DFT results

Compound & Space group & System & Theory & Result \\
\hline
ordered SrI$_{0.5}$Br$_{1.5}$ & No. 166 & - & HSE06 & calculated band gap energy E$_g$ of the free-standing monolayer 5.84 eV \\
C$_2$H$_4$LiO$_5$P(001) surface & No. 14 & terminated by H over LiO, from the bulk band edges & HSE06 & valence band maximum below the vacuum level 8.10 eV \\
IrTaSe$_4$ & No. 8 & - & r²SCAN+rVV10 & E$_{exf}$ 21.9 meV/Å^2; exfoliation energy 77 meV/atom; vacuum level shift ΔE$_{vac}$ across the layer 0.06 eV \\
Ta6MoPt & I4/mmm & (101) surface, ending in half a plane of Pt over Ta & r2SCAN & directionally averaged tensile surface stress 3.3 N/m \\